Computed values

Ag$_2$GeS$_3$ [Cmc2$_1$] | r²SCAN + SOC (remark: The undoped crystal's own electrons and holes change the coefficient by 10 μV/K or more up to 10¹⁸ per cm³ at 900 K, and the second set's often at heavier doping and lower temperature too. Those values hang on the gap, and on giving electrons and holes the same relaxation time. r2SCAN usually makes a gap too narrow. HSE06 gives these bands a gap of 1.62 eV) | S (undoped, τ ∝ 1/DOS, 600 K) -765 uV/K | S (undoped, τ ∝ 1/DOS, 900 K) -502 uV/K
BiSb$_3$Te$_6$ [Cm] | r²SCAN+rVV10 and r²SCAN | wavenumber of the most intense infrared band 60 cm^-1 | infrared intensity I$_{IR}$ of the strongest IR-active phonon 1871 km/mol | combined IR intensity of all vibrational modes 7815 km/mol | largest ω$_{LO}$ among the polar modes 168 cm^-1